DFT results

C7H14O2Cl2 (P1) / r²SCAN+rVV10 / computed E<sub>g</sub> (direct) 5.37 eV